DFT-r2SCAN predicts that ZnO in the NaCl (B1) structure with 8.33% aluminum on the metal sites and compensating metal vacancies on 4.17% of them (stress-free, one quasi-random Zn42Al4O48 cell) has a unit-cell parameter a of 4.242 angstrom.
DFT-HSE06 predicts that Mn on Hf's site in HfZrO4 [Pc] (polar orthorhombic phase, Hf and Zr in alternate (001) planes, charge -1, spin 2, about C1 symmetry, nucleus: O with 1 Hf at 2.04 Å and 2 Zr at 2.04 to 2.14 Å, 2.71 Å from the atom with the most spin) has an isotropic hyperfine parameter a for ¹⁷O of -2.77 MHz, a ¹⁷O dipolar hyperfine coupling T (A∥ = a_iso + 2T) of -0.92 MHz, a quadrupolar coupling constant χ of oxygen-17 of 0.87 MHz, an EFG asymmetry parameter η of 0.77, a spin density integrated over the atom's Voronoi cell of 0.014 electrons and a s contribution to the site's PAW-sphere spin magnetisation of 0.001 electrons.
r2SCAN with half a core hole predicts that an O atom (neighbours In at 2.04 Å (which has 4 O), In at 2.16 Å (5 O), In at 2.17 Å (6 O)) in amorphous In-Ga-Zn oxide (In:Ga:Zn = 2:1:1) (defect-free, quenched sample 7, 1 eV broadening, energy scale calibrated to ZnO's measured peak) (remark: not checked against measurements; a learned potential made the glass) has an absolute height of the 1st of 4 peaks in the oxygen K-edge absorption spectrum of 0.93 Mb, a peak absorption cross section at the oxygen K edge (2nd peak out of 4) of 0.91 Mb, a σ_peak (O K-edge XAS, peak 3 of 4) of 0.70 Mb and an O K-edge XAS intensity at the top of peak 4 of 4 (as a cross section) of 0.49 Mb.
PBEsol ΔSCF on r2SCAN+rVV10 geometries gives an N atom (in H3N2; bonded to 2 H and N, and to In of the surface) of the adsorbed product of the step N2H4 → NHNH2* + H* (N2H4 dissociates at a bond to H) on bare, unpassivated (110) InAs (coverage 0.64 per nm²) (remark: its lab check passed, but had no case like this; the product may have lower forms) a binding energy E_b of the nitrogen 1s level with respect to the vacuum level of the surface without adsorbates (calibrated to one measured line) of 404.79 eV.
harmonic transition-state theory on r2SCAN+rVV10//rev-vdW-DF2 gives the surface reaction Al(CH3)2(ads) + RhCl(CO)2(ads) → Al(CH3)2Cl(ads) + Rh(CO)2(ads) on Rh(100) (remark: the same calculation in rev-vdW-DF2 missed its lab check on barriers) a log10 of the forward rate constant in s⁻¹ at 200 °C, per site at unit coverages of 7.5, a log10 of the forward rate constant in s⁻¹ at 300 °C, per site at unit coverages of 8.2, a log10 of the forward rate constant in s⁻¹ at 400 °C, per site at unit coverages of 8.7 and a log10(k_rev/s⁻¹) at 300 °C, per site at unit coverages of 6.5.
r2SCAN+rVV10 on rescaled r2SCAN geometries gives interstitial B in NbSi2 [P6222] (most stable site, B next to 4 Si and 4 Nb, B taken from α-rhombohedral B) (remark: not checked against measurements) a solution energy without ZPE correction of 0.94 eV.
RPBE on rescaled r2SCAN geometries predicts that the Rh_Cu-N_i pair in Cu [Fm-3m, no. 225] (108-site supercell) (remark: not checked against measurements) has a binding energy E_b in the most energetically favorable arrangement identified (positive values indicate attraction) of 0.158 eV.
DFT-r2SCAN predicts that an O atom (bonded to 3 In and 1 Zn; 2.94 Å from the defect) at an O vacancy holding one H (charge +1; as H on metal; the missing O was bonded to 3 In and 1 Zn; nearest metals In at 2.1 Å, In at 2.2 Å, In at 2.5 Å, Zn at 2.7 Å and In at 3.6 Å) in amorphous In-Zn oxide (In:Zn = 2:1) (remark: not checked against measurements; a learned potential made the glass; includes a lasting rearrangement of the glass; without the cell's charged background, about 0.2 eV higher per unit of positive charge; with the core hole its sign may differ) has an O 1s binding energy shift in the initial-state approximation, relative to the O mean in the pristine film of 0.01 eV and an O 1s binding energy shift in the initial-state approximation, relative to the same atom without the defect of -0.14 eV.
rev-vdW-DF2 predicts that the band of the Hf-Cl stretch of Cl bonded to Hf (mixed with the Hf-O stretch of O bonded to Hf and three Zr; one mode per cell) at the reacting site after the step O-H* + O-HfCl3* → (O)2HfCl2* + HCl (earlier: HfCl4 binds at O-H and loses Cl as HCl) on hydroxylated m-ZrO2(-111) (4.5 μ-OH per nm²) (1.3 nm² cell) (remark: not checked against measurements; the product may have lower forms; less sure, as it couples to atoms that were held) has an I_IR per cell (E ⊥ surface) of 49 km/mol.
LAK on r2SCAN geometries gives an O atom (bonded to 2 In and 1 Ga; 2.62 Å from the defect) at interstitial H (charge -1; as a hydroxyl; nearest metals In at 2.6 Å, In at 2.6 Å, Ga at 2.7 Å, In at 2.7 Å and Ga at 3.0 Å) in amorphous In-Ga-Zn oxide (In:Ga:Zn = 3:2:1) (remark: such values missed their lab check; a learned potential made the glass; it may ionize in a larger cell; metals trap two of the electrons, and in HSE06 such forms are almost never as stable as charge +1) a NQCC C_Q for ¹⁷O of 5.35 MHz.
DD-r2SCAN gives Ge on Si's site next to interstitial O in alpha-quartz SiO2 [P3221] (in its lowest form at each charge) (remark: not checked against measurements) a relaxation volume (charge state -2, electron reservoir at the VBM) of 36.6 Å3, a relaxation volume at charge -2, Fermi level at the bottom of the conduction band of -4.8 Å3, a change in formation energy per unit tensile biaxial strain in the (001) plane for charge state -2 with the Fermi level at the valence band maximum of -217 meV/%, a lowest slope of formation energy vs. tensile strain among defect orientations, uniaxial stress along [100], charge -2, Fermi level at the valence band maximum of -115 meV/% and a max. dE_f/dε over orientations (uniaxial stress ∥ [100], tensile ε > 0, q = -2, E_F = E_VBM) of -78 meV/%.
DD-PBE0 on HSE06 geometries gives a titanium substitutional on aluminum next to a hafnium substitutional on aluminum (Ti_Al–Hf_Al) in wurtzite AlN (charge 0, spin 1, about C1 symmetry, nucleus: N with 2 Al at 1.82 to 1.85 Å, 1 Hf at 2.02 Å and 1 Ti at 2.02 Å, 2.02 Å from the atom with the most spin) (remark: the sign means little, as η is near 1) a C_Q(¹⁴N) of 0.64 MHz.
PBEsol + Kubo-Greenwood gives randomly distributed O interstitials in Al1 Ni3 [Pm-3m, no. 221] (12.0 per 100 lattice sites, begun with parallel moments, atoms at rest, averaged over directions, two spin channels in parallel) (remark: not checked against measurements; spin mixing could raise it; any ferromagnetism of this host is weak, and may not be real) a residual electrical resistivity of 145 μΩ cm and a ratio of residual resistivity ρ_0 to defect content of 12 μΩ cm per % of sites.
ωB97X-D3(BJ) gives the transition state of the gas-phase ligand exchange MoO2Br2 + SiCl(CH3)3 → MoO2BrCl + SiBr(CH3)3 (singlet path) an abs(ν_imag) of 146 cm^-1 and a Hirshfeld partial charge summed over the first reactant's atoms of -0.09 e.
rev-vdW-DF2 predicts that Me-amd adsorbed on Si-terminated NiSi2(111) precovered with 5.2 CH3 per nm² (1.15 nm² cell, Me-amd: N,N'-dimethylacetamidinate) (remark: this method missed its lab check on clean surfaces) has an E_form (ref. CH4(g), NH3(g), H2(g)) of 3.45 eV and a coverage-induced change in adsorption energy from the clean surface (positive if weaker) of 0.41 eV.
ωB97M-V/SMD//B3LYP-D4 predicts that the aqueous reaction Si(CH3)2(OSiH3)(CH=CH2) + H3PO4 → Si(CH3)2(CH=CH2)(OP(O)(OH)2) + SiH3(OH) (undissociated molecules at 1 mol/L in pure water, no explicit solvent) (remark: checked against only a few measurements) has a reaction Gibbs energy Δ_rG at 25 °C of -0.2 kJ/mol and a reaction electronic energy of -6.7 kJ/mol.
harmonic transition-state theory on optB88-vdW//rev-vdW-DF2 gives CH3N(CH3)CH2CH2NCH* → CH3N(CH3)CH2CH2N* + CH* on Al-terminated Ni2Al3(10-11) (remark: the same calculation in rev-vdW-DF2 missed its lab check on barriers) a decadic logarithm of the forward rate coefficient in s⁻¹ at 200 °C of 0.6, a decadic logarithm of the forward rate coefficient in s⁻¹ at 300 °C of 2.8, a decadic logarithm of the forward rate coefficient in s⁻¹ at 400 °C of 4.4 and a log10(k_rev/s⁻¹) at 300 °C, per site at unit coverages of -10.8.
r2SCAN+rVV10 predicts that t-phase HfO2 (P42/nmc) doped with 6.25% Al (cation-site basis) and 3.12% H (anion-site basis) (stress-free, one quasi-random Hf30Al2O62H2 cell) (remark: the tetragonal cell is distorted, and is tetragonal only on average; the cell is held, and may deform if free) has an effective polar phonon frequency of 141 cm^-1.
DFT-PBEsol gives Hf [P63/mmc, no. 194] (in shear on (10-10) along [-12-10], other stresses relaxed) (remark: not checked against measurements) an engineering shear strain γ at the ideal shear strength of 9.4 %.
HSE06-D3(BJ)//r2SCAN+rVV10 predicts that the etch step (*Si)2GeCl2 + HCl(g) → (*Si)GeCl3 + *SiH (HCl breaking the Ge-Si back bond; once the site has reacted with 1 HCl) on Cl/Si0.5Ge0.5(100)-(2×1) at a coverage of one Cl on each dimer atom (at the Ge that starts bonded to Cl at 2.17, Cl at 2.19, Si at 2.41 and Si at 2.43 Å, whose 2.43 Å bond breaks, 1.22 nm² cell) (remark: not checked against measurements; includes the strain of a crowded layer; one random arrangement of the alloy) has a pre-reaction adsorption energy (negative = favorable) of -0.21 eV and a product energy minus the sum of the isolated reactant energies of -0.28 eV.
r2SCAN on r2SCAN+rVV10 geometries predicts that one N2 molecule in As2Se3 (amorphous) (remark: not checked against measurements; a learned potential made the glass) has an incorporation energy at the lowest-energy site (relative to the isolated gas species, negative if bound, median of 5 supercells) of 0.16 eV.
r2SCAN+rVV10 predicts that an isolated Ta atom adsorbed on the clean α-Al2O3(0001) surface (remark: this method missed its lab check on metal adatoms) has an energy change on adsorbing an isolated atom on the surface (negative if bound) of -3.797 eV.
B3LYP-D4/C-PCM gives the intermediate in the aqueous cleavage of the Si-C bond of Si(OH)2-CH2 in the ring Si(OH)2CH2(SiH2CH2) (a cluster model of SiC or SiCO) by HF2⁻ (3 further explicit waters, etchant at 1 mol/L, associative path; at this point: adduct) an interatomic distance r(Si-C) for the bond to the departing group of 1.901 angstrom, an internuclear separation R(Si–F) of the new bond of 1.781 angstrom and a ∠(new ligand–central atom–leaving group) of 90 °.
DFT-r2SCAN predicts that a Ga atom (with a share of the trapped electrons; neighbours O at 1.89, 1.92 and 2.00 Å; nearest metal In at 2.75 Å; 1.61 Å from the defect) at an O vacancy with one H 2.3 Å away (charge -1; as H on metal; the missing O was bonded to 1 In, 2 Ga and 1 Zn; the metals nearest to the vacant site are Ga at 1.6 Å, In at 1.7 Å, Ga at 2.5 Å, Zn at 2.6 Å and In at 3.7 Å) in amorphous In-Ga-Zn oxide (In:Ga:Zn = 1:2:1) (remark: such values missed their lab check; a learned potential made the glass; metals trap two of the electrons, and in HSE06 such forms are almost never as stable as charge +1) has a ⁷¹Ga QCC (C_Q) of -22.7 MHz and an EFG asymmetry parameter η of 0.85.